Relaxed structures from a DFT study of interstitial O near the interface of ZrO2/SiO2 on Si(001)

They can include metastable forms and reference structures, such as a clean host or a free molecule. Learned potentials proposed many of the starting structures, and made any amorphous part.

A periodic cell (H4O131Si122Zr33, charge +1, net moment 1 μB), relaxed in r2SCAN:
290
Lattice="10.8885 0 0 0 10.8885 0 1.0815 -0.3679 38.1182" pbc="T T T"
O 3.075 8.22 0.009
Si 2.084 6.98 0.324
Si 9.542 9.303 0.298
Si 1.677 1.731 0.387
Si 4.079 3.886 0.404
Si 7.304 6.953 0.426
O 8.405 8.153 0.353
Si 4.17 9.366 0.402
Si 7.569 1.835 0.536
O 2.949 2.73 0.456
Si 9.269 3.585 0.585
Si 2.902 0.028 1.64
Si 0.328 8.114 1.616
Si 5.704 8.162 1.731
Si 8.508 0.046 1.783
Si 5.758 2.772 1.789
Si 8.382 5.37 1.815
Si 0.143 2.728 1.872
Si 3.035 5.473 1.883
Si 4.321 1.351 3.02
Si 9.836 6.775 3.027
Si 1.606 9.523 3.036
Si 1.573 4.116 3.125
Si 7.072 9.547 3.059
Si 9.826 1.302 3.245
Si 7.017 4.117 3.225
Si 4.405 6.833 3.178
Si 5.684 0.004 4.441
Si 2.974 2.713 4.441
Si 8.45 8.154 4.416
Si 8.416 2.712 4.528
Si 0.241 5.468 4.51
Si 2.974 8.203 4.466
Si 0.306 10.822 4.535
Si 5.697 5.468 4.589
Si 1.642 1.356 5.845
Si 7.03 1.352 5.83
Si 4.299 4.074 5.844
Si 1.617 6.831 5.824
Si 4.338 9.547 5.839
Si 9.782 9.487 5.835
Si 9.78 4.088 5.864
Si 7.102 6.834 5.86
Si 2.99 0.014 7.233
Si 8.409 -0.017 7.173
Si 0.262 2.714 7.21
Si 5.678 2.719 7.195
Si 8.426 5.448 7.239
Si 2.955 5.458 7.194
Si 0.247 8.147 7.217
Si 5.708 8.183 7.211
Si 9.754 1.349 8.539
Si 4.35 1.38 8.585
Si 1.607 4.106 8.556
Si 7.032 4.074 8.559
Si 4.334 6.798 8.551
Si 9.782 6.805 8.597
Si 1.605 9.518 8.556
Si 7.071 9.54 8.568
Si 5.728 0.021 9.934
Si 11.091 -0.034 9.903
Si 8.38 2.694 9.922
Si 2.992 2.777 9.917
Si 5.681 5.433 9.937
Si 11.134 5.435 9.949
Si 2.984 8.17 9.922
Si 8.405 8.167 9.952
Si 1.595 1.369 11.142
Si 4.35 4.097 11.349
Si 9.715 4.078 11.255
Si 1.617 6.813 11.277
Si 7.021 6.806 11.29
Si 4.386 9.527 11.252
Si 9.738 9.527 11.336
Si 7.055 1.351 11.354
Si 2.998 0.076 12.491
Si 11.089 2.648 12.519
Si 5.707 2.719 12.744
Si 8.369 5.442 12.663
Si 2.989 5.509 12.68
Si 5.707 8.179 12.704
Si 11.136 8.155 12.655
Si 8.352 -0.052 12.77
Si 1.55 4.046 13.781
Si 1.698 9.584 13.809
Si 4.309 1.303 14.015
Si 9.805 1.31 13.989
Si 9.761 6.799 14.003
Si 7.037 4.108 14.109
Si 4.267 6.929 14.101
Si 7.02 9.477 14.223
Si 2.641 2.522 15.156
Si 10.971 5.179 15.18
Si 0.576 0.161 15.256
Si 8.748 2.94 15.31
Si 3.301 8.776 15.33
Si 5.13 10.407 15.343
Si 5.852 5.765 15.405
Si 8.266 7.841 15.537
O 1.582 1.378 15.635
O 9.877 4.06 15.719
O 7.08 6.757 15.798
H 0.889 5.814 16.239
O 3.047 3.338 16.477
O 8.189 2.158 16.607
O 11.223 10.215 16.623
H 5.43 -0.049 16.734
O 5.058 5.448 16.768
O 2.505 8.643 16.762
O 8.944 8.128 16.98
Si 1.3 9.349 17.646
O 6.473 3.609 17.815
Si 2.565 3.39 18.044
O 10.009 5.92 17.971
Si 7.825 2.752 18.101
O 1.044 3.999 18.093
Si 5.3 4.671 18.184
Si 9.784 7.505 18.26
O 11.241 8.214 18.27
O 9.207 3.502 18.531
O 2.631 1.899 18.615
O 3.818 4.215 18.684
Si 10.483 4.527 18.705
O 1.979 10.275 18.755
O 7.331 1.596 19.07
O 5.954 5.6 19.308
Si 2.047 0.774 19.626
O 8.971 7.771 19.633
O 11.421 1.257 19.946
O 6.574 10.144 20.048
O 10.734 4.826 20.243
Si 7.46 0.597 20.347
O 9.067 0.327 20.427
O 2.93 0.607 20.941
Si 6.38 5.266 20.854
Si 10.324 1.067 21.109
O 7.825 4.597 21.072
Si 9.184 8.075 21.236
Zr 5.909 8.889 21.442
O 5.27 4.228 21.453
O 6.372 6.751 21.502
O 10.401 9.017 21.492
O 7.038 1.239 21.747
O 3.216 5.803 21.673
O 4.044 8.273 21.736
O 9.989 2.477 21.891
Zr 9.712 4.526 21.891
O 9.317 6.669 22.079
O 7.868 8.679 22.06
O 2.865 3.179 22.194
Si 3.875 4.428 22.223
O 1.485 7.702 22.204
O 10.922 0.312 22.407
Si 2.974 7.239 22.376
O 5.208 10.414 22.68
Zr 3.193 1.084 22.888
O 11.297 4.868 23.186
Zr 11.524 9.256 23.165
Zr 7.588 6.753 23.367
O 2.518 9.992 23.369
Zr 6.518 0.913 23.671
O 4.883 2.067 23.721
O 1.566 1.84 23.777
O 6.452 5.138 23.81
O 3.82 4.697 23.861
O 8.846 4.921 23.948
O 3.326 7.301 24.049
O 5.846 7.758 23.977
Zr 10.391 1.569 24.06
O 8.37 2.042 24.057
Zr 1.855 3.856 24.208
Zr 4.353 9.307 24.282
O 11.44 7.85 24.739
Zr 10.403 6.034 24.839
O 8.737 7.499 24.841
O 10.615 10.631 24.814
Zr 7.476 3.682 25.039
Zr 5.003 6.034 24.993
O 6.217 10.167 24.979
O 3.702 0.37 25.187
O 10.961 3.162 25.3
O 1.37 5.501 25.561
O 6.556 1.713 25.674
O 2.695 3.053 25.943
O 5.582 4.111 25.879
Zr 4.555 2.283 26.032
Zr 2.097 7.347 26.104
O 3.692 8.776 26.166
O 6.671 6.322 26.339
O 3.742 6.06 26.573
O 8.579 9.762 26.59
O 9.75 6.025 26.712
O 7.987 3.792 26.938
Zr 8.27 7.611 26.868
Zr 10.471 10.463 26.893
Zr 6.75 10.611 26.888
O 1.45 0.827 26.963
O 1.221 9.139 26.995
O 9.898 1.525 27.061
Zr 2.967 10.462 27.085
Zr 0.89 2.77 27.211
O 4.76 0.695 27.468
O 6.533 8.765 27.751
Zr 6.437 4.869 27.87
O 4.94 3.333 28.123
O 1.838 6.895 28.176
O 9.894 7.943 28.19
O 7.319 1.089 28.274
O 10.352 3.979 28.335
O 2.244 3.74 28.397
Zr 8.871 2.513 28.516
Zr 3.241 5.495 28.572
O 7.894 6.236 28.637
Zr 9.842 5.894 28.934
O 5.163 6.246 28.948
O 2.71 9.701 29.046
O 10.536 10.368 28.972
Zr 11.635 8.542 29.152
Zr 5.602 1.76 29.263
O 7.232 3.505 29.448
O 11.658 1.888 29.456
Zr 5.88 8.123 29.587
O 5.497 10.433 29.807
O 3.646 1.45 29.881
Zr 2.253 2.902 30.32
O 10.982 6.938 30.29
O 9.158 1.879 30.406
O 2.928 5.022 30.461
Zr 3.715 10.338 30.66
Zr 10.751 0.493 30.755
O 7.322 8.01 30.827
O 9.399 4.683 30.983
O 4.459 8.414 31.004
O 11.599 9.373 31.043
O 5.746 2.478 31.213
Zr 7.76 3.282 31.524
O 0.973 3.783 31.707
O 1.723 0.91 31.792
O 3.388 3.238 32.228
Si 10.508 4.543 32.152
O 9.696 0.02 32.436
O 6.85 4.786 32.393
O 2.315 7.219 32.374
Zr 11.084 7.902 32.373
Si 7.576 8.277 32.413
O 4.196 0.841 32.503
Si 4.735 2.399 32.491
Zr 2.541 5.199 32.565
O 7.704 1.693 32.702
O 9.099 7.868 32.662
O 7.284 9.851 32.723
O 11.13 5.859 32.829
O 2.986 9.738 32.793
O 4.532 5.918 32.86
Si 2.669 0.413 33.031
Si 8.245 0.239 33.114
Zr 4.065 7.892 33.066
O 6.349 7.454 33.226
O 9.87 3.588 33.338
Si 6.256 5.703 33.603
O 5.383 2.706 33.873
O 11.341 8.817 34.178
O 7.765 5.871 34.446
O 2.334 0.952 34.486
O 2.349 5.266 34.567
O 8.151 0.269 34.758
Si 10.269 3.505 34.934
O 5.557 4.931 34.88
O 3.582 7.577 35.023
O 11.792 2.978 35.258
Si 5.323 3.394 35.412
Si 2.288 2.158 35.577
O 9.224 2.499 35.618
O 10.003 4.963 35.59
Si 8.805 6.08 35.598
Si 2.562 6.46 35.599
O 9.508 7.54 35.611
Si 10.964 8.245 35.609
O 3.686 2.931 35.687
Si 7.947 1.514 35.759
O 6.563 2.305 35.883
O 1.179 7.175 36.103
O 10.934 9.339 36.89
O 2.108 1.35 37.031
O 5.465 4.054 37.096
O 2.968 5.804 37.084
O 8.063 5.991 37.095
O 8.174 0.834 37.257
H 5.88 9.57 37.307
H 10.93 3.678 37.434

A periodic cell (H4O131Si122Zr33), relaxed in r2SCAN:
290
Lattice="10.8885 0 0 0 10.8885 0 1.0815 -0.3679 38.1182" pbc="T T T"
Si 2.137 6.997 0.31
Si 9.615 9.345 0.347
Si 1.754 1.733 0.382
O 3.021 2.737 0.412
Si 4.137 3.913 0.386
O 8.476 8.188 0.371
Si 4.231 9.372 0.409
Si 7.408 6.968 0.501
Si 7.602 1.848 0.551
Si 9.327 3.582 0.612
Si 2.967 0.039 1.645
Si 0.395 8.129 1.606
Si 5.761 8.167 1.741
Si 8.553 0.069 1.787
Si 5.804 2.806 1.771
Si 0.215 2.724 1.869
Si 8.469 5.372 1.86
Si 3.09 5.483 1.851
Si 4.385 1.373 3.017
Si 9.917 6.796 3.046
Si 1.666 9.531 3.036
Si 1.635 4.132 3.116
Si 7.126 9.563 3.066
Si 9.882 1.314 3.246
Si 7.066 4.124 3.232
Si 4.451 6.832 3.171
Si 5.734 0.018 4.444
Si 3.027 2.725 4.437
Si 8.506 8.165 4.418
Si 8.468 2.72 4.532
Si 0.308 5.474 4.518
Si 3.03 8.209 4.465
Si 0.357 10.828 4.534
Si 5.745 5.477 4.591
Si 1.693 1.366 5.839
Si 7.083 1.359 5.834
Si 4.348 4.081 5.845
Si 1.675 6.839 5.83
Si 9.835 9.496 5.838
Si 4.389 9.556 5.837
Si 9.832 4.099 5.864
Si 7.151 6.844 5.857
Si 3.035 0.02 7.231
Si 8.459 -0.011 7.179
Si 0.31 2.72 7.21
Si 5.726 2.725 7.197
Si 3.006 5.463 7.201
Si 8.472 5.455 7.239
Si 0.296 8.151 7.22
Si 5.757 8.191 7.212
Si 9.801 1.356 8.542
Si 4.394 1.385 8.585
Si 1.652 4.112 8.558
Si 7.078 4.08 8.56
Si 4.382 6.806 8.554
Si 9.827 6.811 8.599
Si 1.651 9.525 8.557
Si 7.118 9.546 8.569
Si 5.771 0.025 9.933
Si 11.135 -0.031 9.904
Si 8.422 2.7 9.922
Si 3.034 2.78 9.917
Si 5.724 5.438 9.937
Si 3.026 8.173 9.923
Si 0.285 5.436 9.951
Si 8.447 8.171 9.954
Si 1.634 1.375 11.146
Si 9.754 4.08 11.259
Si 1.655 6.814 11.278
Si 7.062 6.809 11.293
Si 4.425 9.536 11.253
Si 9.779 9.531 11.34
Si 7.094 1.356 11.354
Si 4.39 4.1 11.35
Si 3.037 0.078 12.481
Si 11.121 2.647 12.512
Si 5.745 2.721 12.741
Si 8.403 5.443 12.657
Si 3.024 5.509 12.678
Si 5.741 8.18 12.694
Si 11.176 8.155 12.653
Si 8.39 -0.047 12.766
Si 1.583 4.041 13.781
Si 1.732 9.593 13.807
Si 4.341 1.307 14.013
Si 9.835 1.316 13.998
Si 9.791 6.8 14.002
Si 7.07 4.111 14.115
Si 4.305 6.929 14.102
Si 7.052 9.478 14.215
Si 2.669 2.512 15.146
Si 0.603 0.16 15.231
Si 10.995 5.173 15.166
Si 8.774 2.942 15.296
Si 3.329 8.773 15.31
Si 5.157 10.399 15.328
Si 5.882 5.765 15.384
Si 8.287 7.841 15.518
O 1.615 1.368 15.642
O 9.904 4.059 15.732
O 7.105 6.758 15.808
H 0.909 5.809 16.23
O 3.063 3.327 16.477
O 8.216 2.156 16.602
O 11.238 10.216 16.606
H 5.454 -0.06 16.722
O 5.082 5.439 16.752
O 2.531 8.646 16.752
O 8.963 8.135 16.969
Si 1.317 9.35 17.619
O 6.475 3.587 17.814
Si 2.574 3.389 18.035
O 10.021 5.925 17.977
Si 7.837 2.741 18.087
O 1.052 3.996 18.096
Si 5.309 4.662 18.161
Si 9.801 7.513 18.242
O 11.259 8.219 18.262
O 9.207 3.505 18.539
O 2.636 1.906 18.633
O 3.826 4.218 18.675
Si 10.489 4.525 18.694
O 1.985 10.275 18.743
O 7.348 1.59 19.072
O 5.965 5.582 19.297
Si 2.043 0.767 19.616
O 8.983 7.78 19.619
O 11.413 1.244 19.943
O 6.559 10.14 20.05
O 10.734 4.814 20.24
Si 7.451 0.591 20.349
O 9.056 0.313 20.449
Si 6.366 5.251 20.845
O 2.915 0.595 20.943
Si 10.322 1.057 21.108
O 7.809 4.586 21.092
Si 9.171 8.07 21.223
O 5.248 4.22 21.444
Zr 5.884 8.876 21.431
O 6.348 6.738 21.491
O 10.379 9.014 21.513
O 3.189 5.794 21.663
O 4.017 8.26 21.7
O 7.016 1.224 21.751
O 9.986 2.467 21.898
Zr 9.71 4.524 21.878
O 7.848 8.663 22.046
O 9.3 6.66 22.061
O 2.839 3.172 22.188
Si 3.851 4.42 22.209
O 1.463 7.694 22.207
O 10.928 0.304 22.406
Si 2.955 7.234 22.363
O 5.192 10.387 22.689
Zr 3.171 1.073 22.883
O 11.28 4.883 23.192
Zr 11.505 9.242 23.173
Zr 7.572 6.742 23.344
O 2.502 9.981 23.377
Zr 6.494 0.882 23.674
O 4.865 2.046 23.703
O 1.547 1.835 23.777
O 3.797 4.69 23.848
O 6.436 5.134 23.795
O 8.83 4.908 23.944
Zr 10.372 1.552 24.05
O 8.349 2.012 24.049
O 3.31 7.295 24.038
O 5.826 7.75 23.961
Zr 1.834 3.849 24.196
Zr 4.332 9.302 24.298
O 8.709 7.486 24.833
O 11.412 7.826 24.75
O 10.587 10.612 24.812
Zr 10.37 6.011 24.863
Zr 7.457 3.657 25.004
Zr 4.98 6.03 24.973
O 6.188 10.143 25.012
O 3.684 0.366 25.198
O 10.928 3.16 25.279
O 1.331 5.481 25.591
O 6.523 1.695 25.664
O 5.569 4.096 25.84
O 2.67 3.045 25.92
Zr 4.526 2.256 26.033
Zr 2.072 7.335 26.113
O 3.658 8.767 26.174
O 6.617 6.331 26.344
O 3.723 6.052 26.562
O 8.539 9.75 26.603
O 9.667 6.022 26.733
O 7.979 3.783 26.902
Zr 8.233 7.611 26.853
Zr 10.438 10.454 26.896
Zr 6.703 10.606 26.929
O 1.424 0.816 26.956
O 9.876 1.521 27.046
O 1.188 9.126 27.014
Zr 2.936 10.444 27.116
Zr 0.854 2.755 27.186
O 4.741 0.655 27.484
Zr 6.391 4.796 27.804
O 6.507 8.754 27.847
O 4.895 3.301 28.045
O 7.303 1.131 28.228
O 1.812 6.881 28.171
O 9.844 7.932 28.206
O 10.316 4.004 28.34
O 2.218 3.669 28.369
Zr 8.868 2.507 28.518
Zr 3.178 5.427 28.543
O 7.765 6.3 28.678
Zr 9.758 5.901 28.972
O 5.124 6.058 28.974
O 10.506 10.36 28.963
O 2.722 9.703 29.068
Zr 11.601 8.525 29.161
Zr 5.575 1.777 29.288
O 11.569 1.876 29.442
O 7.21 3.509 29.416
Zr 6.036 7.796 29.572
O 5.613 -0.208 29.936
O 3.593 1.465 29.859
Zr 2.17 2.879 30.325
O 10.929 6.922 30.282
O 9.105 1.895 30.421
O 2.787 4.992 30.412
Zr 3.84 10.341 30.635
Zr 10.716 0.476 30.767
O 7.4 7.927 30.921
O 4.606 8.379 30.888
O 9.316 4.692 30.991
O 11.51 9.372 31.041
O 5.643 2.675 31.182
Zr 7.703 3.244 31.499
O 11.747 3.774 31.666
O 1.659 0.915 31.822
O 3.254 3.241 32.242
Si 10.428 4.549 32.159
O 9.601 -0.003 32.399
O 2.203 7.289 32.351
Zr 11.077 7.943 32.426
O 4.2 0.908 32.451
Si 4.657 2.496 32.472
O 6.971 4.797 32.479
Zr 2.414 5.228 32.531
Si 7.598 8.231 32.497
O 7.557 1.619 32.62
O 4.307 5.898 32.611
O 3.068 9.747 32.667
O 11.058 5.871 32.818
O 9.108 7.87 32.816
O 7.22 9.782 32.822
Zr 4.073 7.782 32.949
Si 2.698 0.403 32.984
Si 8.165 0.214 33.108
O 6.43 7.316 33.323
O 9.853 3.596 33.383
O 5.347 2.832 33.828
Si 6.638 5.678 33.773
O 11.38 8.914 34.201
O 2.442 0.891 34.479
O 2.317 5.311 34.553
O 8.059 5.783 34.56
O 8.176 0.333 34.745
O 5.642 5.022 34.859
O 3.698 7.544 34.933
Si 10.357 3.486 34.951
O 11.858 2.894 35.202
Si 5.347 3.454 35.394
Si 2.365 2.111 35.557
Si 2.652 6.489 35.574
O 9.273 2.541 35.665
O 3.721 2.961 35.667
O 10.249 4.946 35.663
Si 9.069 6.06 35.734
O 9.679 7.542 35.69
Si 11.09 8.342 35.654
Si 7.984 1.565 35.763
O 6.609 2.373 35.789
O 1.35 7.317 36.12
O 11.007 9.413 36.938
O 2.194 1.323 37.017
O 5.497 4.081 37.063
O 3.052 5.825 37.054
O 8.249 5.949 37.166
O 8.168 0.886 37.259
H 5.949 9.584 37.322
H 10.992 3.672 37.462
O 4.216 7.869 38.111

A periodic cell (H4O131Si122Zr33, charge -1, net moment 1 μB), relaxed in r2SCAN:
290
Lattice="10.8885 0 0 0 10.8885 0 1.0815 -0.3679 38.1182" pbc="T T T"
O 3.087 8.217 0.005
O 8.414 8.151 0.31
Si 9.559 9.303 0.331
Si 1.694 1.729 0.407
O 2.972 2.716 0.405
Si 4.103 3.88 0.424
Si 2.087 6.986 0.37
Si 7.316 6.957 0.446
Si 4.175 9.359 0.434
Si 7.579 1.816 0.578
Si 9.275 3.57 0.623
Si 2.905 0.028 1.646
Si 0.333 8.118 1.602
Si 5.718 8.155 1.74
Si 8.531 0.034 1.782
Si 5.765 2.772 1.764
Si 8.39 5.374 1.816
Si 0.168 2.723 1.878
Si 3.061 5.46 1.86
Si 4.339 1.352 3.023
Si 9.85 6.778 3.033
Si 1.612 9.516 3.041
Si 1.594 4.123 3.131
Si 7.087 9.547 3.069
Si 9.844 1.295 3.248
Si 7.022 4.109 3.218
Si 4.414 6.82 3.18
Si 5.692 0.001 4.438
Si 2.988 2.714 4.433
Si 8.464 8.152 4.413
Si 8.427 2.709 4.515
Si 0.256 5.468 4.505
Si 2.987 8.196 4.457
Si 0.32 10.819 4.537
Si 5.711 5.463 4.585
Si 7.043 1.349 5.826
Si 1.661 1.356 5.843
Si 4.312 4.07 5.843
Si 1.63 6.829 5.825
Si 4.349 9.54 5.836
Si 9.794 9.484 5.838
Si 9.792 4.086 5.858
Si 7.116 6.83 5.859
Si 3.004 0.011 7.227
Si 8.422 -0.017 7.167
Si 0.276 2.713 7.2
Si 5.692 2.716 7.189
Si 8.441 5.444 7.233
Si 2.968 5.457 7.188
Si 0.262 8.144 7.214
Si 5.722 8.18 7.204
Si 9.769 1.347 8.535
Si 4.347 6.796 8.549
Si 4.366 1.377 8.582
Si 1.62 4.105 8.553
Si 7.047 4.07 8.556
Si 9.797 6.801 8.596
Si 1.62 9.516 8.555
Si 7.085 9.539 8.564
Si 5.745 0.019 9.926
Si 11.106 -0.035 9.893
Si 8.396 2.694 9.912
Si 3.007 2.776 9.906
Si 5.695 5.431 9.926
Si 11.147 5.431 9.945
Si 2.999 8.167 9.915
Si 8.42 8.167 9.944
Si 1.608 1.37 11.138
Si 4.399 9.53 11.25
Si 7.072 1.351 11.349
Si 4.365 4.096 11.343
Si 9.729 4.073 11.255
Si 1.631 6.81 11.276
Si 7.036 6.803 11.284
Si 9.754 9.527 11.333
Si 3.013 0.075 12.467
Si 11.101 2.644 12.5
Si 8.38 5.443 12.642
Si 11.155 8.158 12.643
Si 5.724 2.719 12.729
Si 3.006 5.506 12.67
Si 5.72 8.176 12.684
Si 8.372 -0.048 12.758
Si 1.568 4.034 13.775
Si 1.71 9.596 13.807
Si 4.321 1.304 14
Si 9.819 1.316 13.995
Si 9.772 6.8 13.992
Si 7.051 4.11 14.107
Si 4.291 6.923 14.101
Si 7.037 9.473 14.209
Si 2.66 2.51 15.134
Si 10.977 5.174 15.145
Si 0.591 0.169 15.226
Si 8.761 2.95 15.276
Si 3.316 8.771 15.294
Si 5.138 10.394 15.309
Si 5.874 5.766 15.374
Si 8.274 7.84 15.51
O 1.603 1.376 15.653
O 9.887 4.067 15.734
O 7.095 6.757 15.816
H 0.889 5.81 16.212
O 3.074 3.323 16.469
O 8.213 2.17 16.598
O 11.232 10.233 16.616
H 5.425 -0.063 16.706
O 5.089 5.438 16.756
O 2.527 8.655 16.751
O 8.954 8.127 16.971
Si 1.316 9.361 17.61
O 6.494 3.602 17.853
Si 2.592 3.389 18.022
O 10.031 5.929 17.993
Si 7.857 2.75 18.081
O 1.07 3.998 18.1
Si 5.318 4.673 18.164
Si 9.804 7.519 18.236
O 11.258 8.231 18.264
O 9.229 3.502 18.548
O 2.655 1.908 18.631
O 3.838 4.216 18.679
Si 10.508 4.526 18.691
O 1.986 10.275 18.752
O 7.382 1.588 19.066
O 5.958 5.604 19.308
Si 2.06 0.771 19.611
O 8.999 7.784 19.63
O 11.435 1.26 19.95
O 6.592 10.151 20.057
O 10.755 4.811 20.243
Si 7.483 0.605 20.346
O 9.083 0.315 20.465
Si 6.387 5.265 20.844
O 2.932 0.605 20.943
Si 10.349 1.065 21.116
O 7.834 4.606 21.089
Si 9.202 8.072 21.229
Zr 5.928 8.886 21.432
O 5.284 4.227 21.46
O 6.374 6.747 21.507
O 10.408 9.018 21.522
O 7.045 1.25 21.744
O 3.231 5.806 21.681
O 4.061 8.278 21.765
O 10.007 2.47 21.909
Zr 9.732 4.525 21.875
O 9.336 6.666 22.078
O 7.879 8.668 22.056
O 2.876 3.182 22.2
Si 3.889 4.428 22.225
O 1.5 7.702 22.216
O 10.962 0.316 22.413
Si 2.989 7.239 22.388
O 5.231 10.409 22.679
Zr 3.204 1.082 22.878
O 11.31 4.861 23.192
Zr 11.539 9.259 23.175
Zr 7.602 6.739 23.359
O 2.537 9.993 23.38
Zr 6.531 0.915 23.666
O 4.895 2.063 23.72
O 1.588 1.84 23.788
O 6.466 5.13 23.819
O 3.836 4.696 23.865
O 8.86 4.917 23.954
O 5.863 7.746 23.993
Zr 10.409 1.572 24.059
O 8.385 2.037 24.064
O 3.339 7.296 24.061
Zr 1.872 3.854 24.214
Zr 4.374 9.302 24.279
O 11.45 7.849 24.747
Zr 10.415 6.032 24.84
O 8.743 7.491 24.842
O 10.627 10.633 24.818
Zr 7.493 3.679 25.045
Zr 5.02 6.03 25.003
O 6.238 10.165 24.977
O 3.725 0.366 25.199
O 10.979 3.155 25.309
O 1.383 5.5 25.563
O 6.569 1.71 25.677
O 5.597 4.106 25.886
Zr 4.571 2.276 26.044
O 2.713 3.051 25.951
Zr 2.113 7.343 26.109
O 3.709 8.772 26.168
O 6.683 6.316 26.352
O 3.755 6.055 26.579
O 8.597 9.758 26.593
O 9.765 6.024 26.713
O 8.004 3.789 26.943
Zr 8.284 7.605 26.873
Zr 10.488 10.461 26.902
Zr 6.769 10.612 26.888
O 1.469 0.822 26.965
O 1.238 9.137 26.999
O 9.916 1.52 27.073
Zr 2.986 10.456 27.09
Zr 0.909 2.764 27.224
O 4.781 0.684 27.478
O 6.545 8.769 27.756
Zr 6.453 4.861 27.881
O 4.963 3.318 28.127
O 1.857 6.898 28.18
O 9.907 7.942 28.194
O 7.338 1.085 28.279
O 10.372 3.978 28.337
O 2.266 3.739 28.4
Zr 8.889 2.511 28.529
Zr 3.256 5.497 28.587
O 7.91 6.233 28.641
Zr 9.859 5.891 28.945
O 5.18 6.242 28.952
O 10.553 10.367 28.977
O 2.725 9.702 29.052
Zr 11.648 8.538 29.163
Zr 5.621 1.748 29.282
O 11.681 1.887 29.455
O 7.253 3.505 29.456
Zr 5.888 8.127 29.596
O 5.514 10.44 29.828
O 3.662 1.449 29.884
Zr 2.272 2.907 30.333
O 11.005 6.931 30.285
O 9.185 1.879 30.41
O 2.94 5.023 30.466
Zr 3.723 10.339 30.676
Zr 10.774 0.491 30.767
O 7.329 8.009 30.832
O 9.417 4.688 30.975
O 4.464 8.412 30.998
O 11.613 9.371 31.05
O 5.756 2.491 31.218
Zr 7.776 3.285 31.543
O 0.983 3.78 31.707
O 1.749 0.905 31.791
O 3.4 3.239 32.229
Si 10.521 4.546 32.154
O 9.714 0.024 32.438
O 6.872 4.798 32.392
O 2.328 7.223 32.384
Zr 11.113 7.911 32.409
Si 7.596 8.272 32.42
O 4.215 0.85 32.516
Si 4.753 2.411 32.509
Zr 2.558 5.2 32.595
O 9.12 7.863 32.646
O 7.713 1.679 32.685
O 7.308 9.846 32.727
O 11.147 5.862 32.826
O 3.009 9.742 32.786
O 4.54 5.919 32.855
Si 2.689 0.416 33.045
Si 8.263 0.236 33.128
Zr 4.084 7.882 33.087
O 6.37 7.45 33.234
O 9.87 3.596 33.331
Si 6.298 5.7 33.628
O 5.413 2.739 33.874
O 11.342 8.841 34.188
O 7.8 5.867 34.446
O 2.335 0.941 34.493
O 2.372 5.281 34.577
O 8.171 0.272 34.763
Si 10.281 3.508 34.939
O 5.576 4.94 34.886
O 3.593 7.579 35.02
O 11.805 2.975 35.231
Si 5.338 3.401 35.449
Si 2.295 2.15 35.596
O 9.227 2.504 35.597
O 10.027 4.971 35.581
Si 8.825 6.085 35.62
Si 2.575 6.467 35.633
O 9.518 7.548 35.585
Si 10.968 8.268 35.633
O 3.691 2.93 35.651
Si 7.965 1.508 35.787
O 6.575 2.288 35.871
O 1.182 7.182 36.078
O 10.944 9.345 36.904
O 2.115 1.351 37.036
O 5.46 4.036 37.091
O 2.971 5.824 37.102
O 8.079 5.995 37.098
O 8.211 0.835 37.265
H 5.889 9.569 37.341
H 10.913 3.636 37.449
